Simulation summary

Q: What does r2SCAN give for the (C_Al–La_Al) defect complex in sapphire (aluminium oxide) (defect charge of -1) (remark: such values missed their lab check, which had only other elements)?
A: The initial-state Al 2p binding-energy shift from the perfect crystal (one atom 2.6 Å from the defect's centre) is -0.13 eV, the initial-state Al 2p binding-energy shift from the perfect crystal (one atom 3.6 Å from the defect's centre) is -0.22 eV and the initial-state Al 2p binding-energy shift from the perfect crystal (one atom 4.1 Å from the defect's centre) is -0.26 eV.